Calculated properties

crystal & symmetry & case & theory & remark & ²⁹Si isotropic hyperfine coupling constant [MHz] & anisotropic ²⁹Si hyperfine constant b (A∥ = a + 2b) [MHz] \\
\hline
elemental silicon & - & Te-vacancy complex, charge +1, spin 1/2, about Cs symmetry, nucleus: Si with 4 Si at 2.35 to 2.36 Å, 3.83 Å from the atom with the most spin, mean of 2 alike & PBEsol on HSE06 geometries & the isotropic part lacks core polarization & -23.6 & -4.44 \\
β-Si3N4 & P63/m & vacancy of N, charge +2, spin 1/2, on the N site with 3 Si at a mean 1.73 Å, about Cs symmetry, nucleus: Si with 3 N at 1.68 Å, with the most spin & DD-PBE0 on HSE06 geometries & this charge is never the stable one; the isotropic part lacks core polarization & -92.1 & -14.1 \\
quartz (silicon(IV) oxide) & #154 & substitutional C impurity at the Si site next to interstitial O, charge -1, spin 1/2, about C1 symmetry, nucleus: Si with 5 O at 1.64 to 1.84 Å, 1.64 Å from the atom with the most spin & r2SCAN on HSE06 geometries & this charge is never the stable one; the isotropic part lacks core polarization & 45.8 & -0.90 \\
4H-carborundum & - & substitutional N impurity at the C site next to a vacancy on the C sublattice, 4H polytype, charge 0, spin 1/2, on the hexagonal site of C and the quasi-cubic site of C, about Cs symmetry, nucleus: Si with 3 C at 1.88 to 1.92 Å and 1 Si at 2.63 Å, with the most spin, mean of 2 alike & PBEsol on HSE06 geometries & the isotropic part lacks core polarization & -191 & -26.2 \\
sinoite (disilicon dinitride oxide) & - & substitutional Cu impurity at the Si site, charge -2, spin 1/2, about C1 symmetry, nucleus: Si with 1 O at 1.64 Å and 3 N at 1.65 to 1.74 Å, 2.93 Å from the atom with the most spin & r2SCAN on HSE06 geometries & the isotropic part lacks core polarization & 6.04 & 0.55 \\